Computed values

A (11-20)-oriented slab of Ga2AlP2Sb (slab thickness of about 8 Å, indexed in the ordered cell, Sb atoms nearest the surface replaced with As) was studied in HSE06@PBE, where its calculated E_gap equals 1.58 eV. Bi2Sb2Se3Te3 in Pm, #6 was studied in PBE+D3(BJ) (remark: doubtful: the gap is so narrow that the bands may be inverted), where its m_e* equals 0.17 m₀. Within DFT (PBEsol), Ti_i⁰ in Ti3PtSi4 in Pm, #6 (32-atom simulation cell) is found to have a largest displacement magnitude among host-lattice atoms of 2.144 angstrom. CaPbTe2 in R-3m, #166 was studied in DFT (PBEsol), where its single-crystal elastic constant C13 equals 33.07 GPa, its single-crystal elastic constant C33 equals 64.29 GPa and its single-crystal elastic constant C44 equals 37.03 GPa. GaAl2B5N8 in Pm was studied in DFT (r2SCAN), where its mean atomic volume equals 7.7 Å^3/atom. Within PBE+D3(BJ), V_Bi⁰ (next to 3 Bi and 3 S) in ordered Bi2Se0.5S0.5 in P-3m1, #164 (36-atom simulation cell) is found to have an average outward breathing displacement of the defect's nearest neighbours of -0.204 angstrom and a largest displacement magnitude among host-lattice atoms of 0.396 angstrom. Within DFT (PBE), Ta_Mo in NbMoAl10 in R-3, #148 (site fraction 1/4) is found to have a DOS near E_F (about ±0.4 eV) of 0.244 states/eV per atom. Within hybrid DFT (HSE06), Sc2InGaN4 in Pmm2 is found to have a calculated E_gap of 2.80 eV. A (100)-oriented slab of NbAsP (slab thickness of about 8 Å, indexed in the ordered cell, As atoms nearest the surface replaced with Si) was studied in DFT (r2SCAN), where its DOS near E_F (about ±0.2 eV) equals 0.388 states/eV per atom. Within PET-MAD-S 1.6 (machine-learned potential), GaVSe4 in I-4 is found to have a single-crystal elastic constant C44 of 16.76 GPa and a ν_H of 0.225. Pb_In in InGaAsSb in R3m, #160 (site fraction 1/7) was studied in DFT (PBE), where its unit-cell parameter a equals 4.408 angstrom, its cell parameter along the c axis equals 21.77 angstrom, its doped-site bond distance d_avg, averaged over the 4 nearest neighbours equals 2.855 angstrom and its ΔV/V (per-atom volumes) equals 1.475 %. The (11-20) surface of ordered In0.5Ga0.5N in P3m1, #156 (d_slab = 6.7 Å) was studied in DFT (PBEsol), where its IP equals 5.54 eV. Si_Ge in TiRuGe in P4/nmm, #129 (site fraction 1/8) was studied in vdW-DF-cx, where its DOS near E_F (about ±0.4 eV) equals 0.566 states/eV per atom. Within DFT-LDA, the (11-20) surface of CoPd in R-3m, #166 (d_slab = 6.7 Å) is found to have a magnetic moment per atom of 1.09 Bohr magnetons per atom. Within PBEsol+D3, a neutral Al interstitial in Al5P4As in I-4 (40-atom cell) is found to have a calculated largest spacing between adjacent energy levels near the Fermi level of 1.299 eV and a calculated HOMO-LUMO energy gap ΔE_HL of 0.000 eV. GaAl3N3P in P3m1 was studied in DFT (PBE), where its bulk modulus B_0 equals 144 GPa.